{"formula": "ScPaVO6", "sg": "C2", "xc": "r²SCAN", "mean Bader basin volume (Sc) [Å³]": 8.2, "mean Bader basin volume (Pa) [Å³]": 15.9, "mean Bader basin volume (V) [Å³]": 6.8, "mean Bader basin volume (O) [Å³]": 13.2}
{"formula": "monoclinic NaBaBO3", "sg": "C2/m, #12", "xc": "r²SCAN", "mean Bader basin volume (Na) [Å³]": 8.0, "mean Bader basin volume (Ba) [Å³]": 23.1, "mean Bader basin volume (B) [Å³]": 1.6, "mean Bader basin volume (O) [Å³]": 16.0}
{"formula": "C8H24N4O20P4", "sg": "P-1", "xc": "r²SCAN+rVV10", "mean Bader basin volume (C) [Å³]": 6.4, "mean Bader basin volume (H) [Å³]": 3.3, "mean Bader basin volume (P) [Å³]": 3.0, "mean Bader basin volume (O) [Å³]": 16.9, "mean Bader basin volume (N) [Å³]": 12.2}
{"formula": "orthorhombic Eu2Rh5B4", "sg": "Fmmm, #69", "xc": "r²SCAN", "mean Bader basin volume (Eu) [Å³]": 17.6, "mean Bader basin volume (Rh) [Å³]": 16.6, "mean Bader basin volume (B) [Å³]": 8.9}
{"formula": "tetragonal BeGeAs2", "sg": "I-42d, #122", "xc": "r²SCAN", "mean Bader basin volume (Be) [Å³]": 2.6, "mean Bader basin volume (Ge) [Å³]": 18.7, "mean Bader basin volume (As) [Å³]": 28.9}
{"formula": "triclinic (C4H4N2)(C6H2O2F4)", "sg": "P-1, #2", "xc": "r²SCAN+rVV10", "mean Bader basin volume (C) [Å³]": 8.2, "mean Bader basin volume (H) [Å³]": 4.3, "mean Bader basin volume (O) [Å³]": 17.3, "mean Bader basin volume (N) [Å³]": 14.5, "mean Bader basin volume (F) [Å³]": 14.9}
{"formula": "monoclinic boron(III) fluoride (BF3)", "sg": "P2_1/c, #14", "xc": "r²SCAN+rVV10", "mean Bader basin volume (B) [Å³]": 1.2, "mean Bader basin volume (F) [Å³]": 16.0}
{"formula": "orthorhombic gallium orthotantalate (GaTaO4)", "sg": "Pbcn, #60", "xc": "r²SCAN", "mean Bader basin volume (Ga) [Å³]": 6.7, "mean Bader basin volume (Ta) [Å³]": 9.1, "mean Bader basin volume (O) [Å³]": 11.9}
{"formula": "cubic HfIrPdIn", "sg": "F-43m, #216", "xc": "r²SCAN", "mean Bader basin volume (Hf) [Å³]": 12.8, "mean Bader basin volume (Ir) [Å³]": 22.7, "mean Bader basin volume (Pd) [Å³]": 18.1, "mean Bader basin volume (In) [Å³]": 15.5}
{"formula": "tetragonal W3NiRh4", "sg": "I4/mmm, #139", "xc": "r²SCAN", "mean Bader basin volume (W) [Å³]": 13.7, "mean Bader basin volume (Ni) [Å³]": 10.9, "mean Bader basin volume (Rh) [Å³]": 15.0}
{"formula": "RuO(SO4)", "sg": "C2/c", "xc": "r²SCAN", "mean Bader basin volume (Ru) [Å³]": 11.0, "mean Bader basin volume (S) [Å³]": 3.5, "mean Bader basin volume (O) [Å³]": 13.2}
{"formula": "hexagonal Hf2Fe3Si", "sg": "P6_3/mmc, #194", "xc": "r²SCAN", "mean Bader basin volume (Hf) [Å³]": 13.7, "mean Bader basin volume (Fe) [Å³]": 13.8, "mean Bader basin volume (Si) [Å³]": 16.2}
{"formula": "La6Ir3Ga", "sg": "P21/m", "xc": "r²SCAN", "mean Bader basin volume (La) [Å³]": 26.2, "mean Bader basin volume (Ir) [Å³]": 35.1, "mean Bader basin volume (Ga) [Å³]": 37.1}
{"formula": "orthorhombic AuAsSe", "sg": "Pca2_1, #29", "xc": "r²SCAN+rVV10", "mean Bader basin volume (Au) [Å³]": 23.0, "mean Bader basin volume (As) [Å³]": 21.9, "mean Bader basin volume (Se) [Å³]": 25.1}
{"formula": "monoclinic Pt6Ag5", "sg": "C2/m, #12", "xc": "r²SCAN", "mean Bader basin volume (Pt) [Å³]": 17.0, "mean Bader basin volume (Ag) [Å³]": 14.8}
{"formula": "rhombohedral BaPdPt2", "sg": "R-3m, #166", "xc": "r²SCAN", "mean Bader basin volume (Ba) [Å³]": 22.1, "mean Bader basin volume (Pd) [Å³]": 17.5, "mean Bader basin volume (Pt) [Å³]": 20.7}